Calculations on ScBr2I [C2/m] (+1.2% biaxial strain in the (001) plane) with PET-MAD-S 1.6+D3(BJ) (machine-learned potential) yield an energy difference ΔE with respect to the unstrained lattice of 1.416 meV per atom and a half-trace of the in-plane stress tensor (compression negative) of 0.553 GPa.
With r2SCAN+SOC, we obtain for intermetallic Ba<sub>3</sub>Mg<sub>3</sub>In<sub>2</sub>Ga [#189] (+3% biaxial strain in the (11-20) plane) (remark: doubtful) an energy difference ΔE with respect to the unstrained lattice of 7.724 meV per atom.
With r2SCAN+D3(BJ), we obtain for the zirconium titanium tin selenide Zr<sub>2</sub>TiSn<sub>2</sub>Se<sub>10</sub> [#156] (-2.4% uniaxial strain along [1-100]) an energy difference ΔE with respect to the unstrained lattice of 5.219 meV per atom and a σ<sub>uniaxial</sub> (tensile > 0) of -2.718 GPa.
With EAM (force field), we obtain for dhcp aluminium (+0.75% biaxial strain in the (0001) plane) an energy difference ΔE with respect to the unstrained lattice of 0.684 meV per atom and a half-trace of the in-plane stress tensor (compression negative) of 0.873 GPa.
Calculations on the cadmium gallium oxide Cd<sub>2</sub>Ga<sub>2</sub>O<sub>5</sub> [#160] (+1.8% shear strain between [0001] and [11-20]) with DFT (PBEsol) yield an energy difference ΔE with respect to the unstrained lattice of 0.279 meV per atom and a shear stress component of 0.391 GPa.
With PET-OMat-S (machine-learned potential), we obtain for ScIn3S6 [R-3] (+1% biaxial strain in the (10-10) plane, other dimensions held) an energy difference ΔE with respect to the unstrained lattice of 2.163 meV per atom and a half-trace of the in-plane stress tensor (compression negative) of 1.510 GPa.
With rev-vdW-DF2, we obtain for ZrMo<sub>2</sub>O<sub>8</sub> (zirconium(IV) molybdate) [#164] (+2% uniaxial strain along [1-100], other dimensions held) an energy difference ΔE with respect to the unstrained lattice of 1.875 meV per atom and a σ<sub>uniaxial</sub> (tensile > 0) of 2.256 GPa.
Calculations on intermetallic Sr<sub>4</sub>PdAu<sub>3</sub> [#25] (+1.5% uniaxial strain along [001], other dimensions held) with MACE-MPA-0 (machine-learned potential) yield an energy difference ΔE with respect to the unstrained lattice of 1.150 meV per atom and a σ<sub>uniaxial</sub> (tensile > 0) of 0.807 GPa.
With PET-OMAD-S (machine-learned potential), we obtain for Na4TeO5 [I4] (+0.5% biaxial strain in the (110) plane) an energy difference ΔE with respect to the unstrained lattice of 0.207 meV per atom and a half-trace of the in-plane stress tensor (compression negative) of 0.483 GPa.
With MACE-MPA-0 (machine-learned potential), we obtain for Cd<sub>7</sub>BeS<sub>6</sub>Se<sub>2</sub> [#156] (-1% biaxial strain in the (11-20) plane) an energy difference ΔE with respect to the unstrained lattice of 1.146 meV per atom and a half-trace of the in-plane stress tensor (compression negative) of -0.703 GPa.
Calculations on the cesium rubidium vanadium nitride CsRbV<sub>2</sub>N<sub>4</sub> [#216] (-2.4% biaxial strain in the (001) plane) with DFT (PBEsol) yield an energy difference ΔE with respect to the unstrained lattice of 7.701 meV per atom and a half-trace of the in-plane stress tensor (compression negative) of -2.912 GPa.
With PET-OMat-S+D3(BJ) (machine-learned potential), we obtain for double perovskite LiLa<sub>2</sub>RuO<sub>6</sub> (-1% uniaxial strain along [100]) an energy difference ΔE with respect to the unstrained lattice of 0.485 meV per atom and a σ<sub>uniaxial</sub> (tensile > 0) of -1.253 GPa.
With PET-MAD-S 1.6+D3(BJ) (machine-learned potential), we obtain for As<sub>4</sub>Se<sub>2</sub>S<sub>3</sub> [#15] (-3.6% uniaxial strain along [100]) an energy difference ΔE with respect to the unstrained lattice of 5.563 meV per atom and a σ<sub>uniaxial</sub> (tensile > 0) of -2.039 GPa.
With PET-OMat-S (machine-learned potential), we obtain for 2H-copper(I) aluminate [#194] (+2.4% uniaxial strain along [11-20]) an energy difference ΔE with respect to the unstrained lattice of 4.306 meV per atom and a σ<sub>uniaxial</sub> (tensile > 0) of 5.525 GPa.
With r2SCAN-L, we obtain for cubic titanium disulphide (-2% biaxial strain in the (110) plane) an energy difference ΔE with respect to the unstrained lattice of 6.519 meV per atom and a half-trace of the in-plane stress tensor (compression negative) of -2.473 GPa.
With DFT (PBEsol), we obtain for RbKSrCr<sub>2</sub>O<sub>8</sub> [#160] (+4.5% biaxial strain in the (0001) plane, other dimensions held) an energy difference ΔE with respect to the unstrained lattice of 15.19 meV per atom and a half-trace of the in-plane stress tensor (compression negative) of 3.152 GPa.
Calculations on intermetallic MgLa<sub>2</sub>Zn<sub>3</sub> [#123] (+4.5% shear strain between [110] and [001]) with SevenNet-0 (machine-learned potential) yield an energy difference ΔE with respect to the unstrained lattice of 2.254 meV per atom and a shear stress component of 0.693 GPa.
With PET-MAD-S 1.6 (machine-learned potential), we obtain for zinc-blende ZnSe [F-43m] (+2.4% shear strain between [110] and [001]) an energy difference ΔE with respect to the unstrained lattice of 1.638 meV per atom and a shear stress component of 0.968 GPa.
With rev-vdW-DF2, we obtain for the tantalum molybdenum rhenium selenide TaMoReSe<sub>6</sub> [#8] (+2.25% shear strain between [001] and [010]) an energy difference ΔE with respect to the unstrained lattice of 1.318 meV per atom and a shear stress component of 0.902 GPa.
With MACE-MPA-0 (machine-learned potential), we obtain for intermetallic YCoGa<sub>5</sub> [#123] (+1.5% biaxial strain in the (001) plane) an energy difference ΔE with respect to the unstrained lattice of 3.849 meV per atom and a half-trace of the in-plane stress tensor (compression negative) of 2.286 GPa.
Calculations on Mo<sub>4</sub>Te<sub>5</sub>S<sub>3</sub> [#8] (+4.5% shear strain between [001] and [010]) with rVV10 yield an energy difference ΔE with respect to the unstrained lattice of 7.719 meV per atom and a shear stress component of 2.318 GPa.
Calculations on β-quartz silicon(IV) oxide (+1.6% uniaxial strain along [0001], other dimensions held) with optB88-vdW yield an energy difference ΔE with respect to the unstrained lattice of 2.109 meV per atom and a σ<sub>uniaxial</sub> (tensile > 0) of 3.109 GPa.
With MACE-MPA-0 (machine-learned potential), we obtain for the cobalt nickel phosphide CoNiP [#129] (-1.5% biaxial strain in the (100) plane) an energy difference ΔE with respect to the unstrained lattice of 4.439 meV per atom and a half-trace of the in-plane stress tensor (compression negative) of -4.523 GPa.
Calculations on intermetallic HfTa<sub>2</sub>W<sub>8</sub> [#12] (+1.5% uniaxial strain along [001], other dimensions held) with PET-OMat-S (machine-learned potential) yield an energy difference ΔE with respect to the unstrained lattice of 4.300 meV per atom and a σ<sub>uniaxial</sub> (tensile > 0) of 5.336 GPa.
With DFT (r2SCAN), we obtain for Ba<sub>2</sub>In<sub>2</sub>O<sub>5</sub> (barium indium oxide) [#46] (+2% uniaxial strain along [010]) an energy difference ΔE with respect to the unstrained lattice of 1.928 meV per atom and a σ<sub>uniaxial</sub> (tensile > 0) of 1.978 GPa.
With MACE-MPA-0 (machine-learned potential), we obtain for intermetallic Sr<sub>2</sub>Pd<sub>3</sub>CuBi<sub>4</sub> [#115] (-0.8% uniaxial strain along [100]) an energy difference ΔE with respect to the unstrained lattice of 0.232 meV per atom and a σ<sub>uniaxial</sub> (tensile > 0) of -0.354 GPa.
Calculations on Ag (metallic silver) [#225] (+0.75% biaxial strain in the (111) plane) with MS-PBEl (remark: doubtful: the k-mesh, or the interpolation on it, may be too coarse) yield an energy difference ΔE with respect to the unstrained lattice of 0.881 meV per atom and a half-trace of the in-plane stress tensor (compression negative) of 1.244 GPa.
With PET-MAD-S 1.6 (machine-learned potential), we obtain for the calcium lanthanum iridium arsenide CaLaIr<sub>4</sub>As<sub>4</sub> [#123] (+4.5% biaxial strain in the (001) plane) an energy difference ΔE with respect to the unstrained lattice of 40.18 meV per atom and a half-trace of the in-plane stress tensor (compression negative) of 6.582 GPa.
Calculations on In<sub>8</sub>As<sub>7</sub>Sb [#115] (+2.4% biaxial strain in the (001) plane) with HSE12 (remark: doubtful: the k-mesh, or the interpolation on it, may be too coarse) yield an energy difference ΔE with respect to the unstrained lattice of 10.07 meV per atom and a half-trace of the in-plane stress tensor (compression negative) of 2.131 GPa.
With MACE-MPA-0 (machine-learned potential), we obtain for the hafnium indium oxide Hf<sub>3</sub>InO [#63] (-3% biaxial strain in the (001) plane) an energy difference ΔE with respect to the unstrained lattice of 22.41 meV per atom and a half-trace of the in-plane stress tensor (compression negative) of -7.284 GPa.
Calculations on intermetallic CoTi<sub>3</sub>Cu<sub>4</sub> [#99] (+3.6% shear strain between [110] and [001]) with SevenNet-l3i5 (machine-learned potential) yield an energy difference ΔE with respect to the unstrained lattice of 3.249 meV per atom and a shear stress component of 2.184 GPa.
Calculations on the cadmium manganese telluride CdMnTe<sub>2</sub> [#8] (+1% biaxial strain in the (001) plane) with SevenNet-0 (machine-learned potential) yield an energy difference ΔE with respect to the unstrained lattice of 1.078 meV per atom and a half-trace of the in-plane stress tensor (compression negative) of 0.514 GPa.